When cinnabar-type mercury selenide is calculated with r2SCAN+D4, the lowest optical vibration at Γ is 30 cm⁻¹ and the highest vibration at Γ, with the longitudinal shift is 235 cm⁻¹.
When BaSrNH (space group R3m) is calculated with r2SCAN+rVV10, the change of the mean refractive index with pressure is 21.85 10⁻³ per GPa, the largest stress-optic coefficient is 28.97 per TPa, the largest acousto-optic figure of merit for longitudinal sound is 31.66 10⁻¹⁵ s³/kg and the largest Brillouin figure n⁷p²/ρv is 1360 10⁻⁹ m² s/kg.
We ran DFT-r2SCAN on Cs2Li3MgAs2 (space group P3m1) and found that its volume is 32 Å³ per atom.
We ran DFT-r2SCAN on RbBiO2 (space group R-3m) and found that its net magnetic moment is 0.0 μB per atom.
When AgHgNO3 (space group Imm2) is calculated with HSE06+D3, the formation energy is -0.1 eV per atom.
When TiTcAs2 (space group Pmc2_1) is calculated with DFT-r2SCAN, the net magnetic moment is 0.0 μB per atom.
When wurtzite gallium arsenide is calculated with a fit to the RPA's screening (on r2SCAN's bands), the inverse range of the screening is 1.21 Å⁻¹.
When Hg3BO3 (space group R-3) is calculated with DFT-r2SCAN, the volume is 17 Å³ per atom.